Simulation summary

crystal & case & theory & remark & E_slab+ads − E_slab − E_ads,free [eV] \\
\hline
CF2 on the bare (101) surface of anatase TiO2 & molecular adsorption, coverage 0.86 nm⁻² & HSE06-D3//r²SCAN+rVV10 & not checked against measurements; at best metastable, as a reacted form is lower in r2SCAN+rVV10 & -1.65 \\